DFT results

Compound; Case; Theory; Remark; Molecular adsorption energy (negative if bound) [eV]
dehydrated amorphous SiO2 with 1.4 free OH groups per nm² and strained, exposed Si atoms; tetrakis(ethylmethylamido)hafnium adsorbed, 1.45 nm² cell; HSE06-D3(BJ)//r2SCAN+rVV10; "not checked against measurements; one patch of a glass that a learned potential made; the slab has a lower form"; -3.75
clean Ru(0001) surface; "tricarbonyl(trimethylenemethane)ruthenium adsorbed on a full inhibitor layer of butanethiol (bound by BuSH → C4H9S* + ½ H2; 5.7 per nm²), 1.57 nm² cell"; rev-vdW-DF2//r2SCAN+rVV10; not checked against measurements; -0.31
NH2/NH-terminated amorphous Si3N4 (4.3 NH2/nm², 4.3 NH/nm²); trihydrido(trimethylamine)aluminium adsorbed, 1.16 nm² cell; ωB97M-V//r2SCAN+rVV10; "not checked against measurements; one patch of a glass that a learned potential made; the slab has a lower form"; -1.16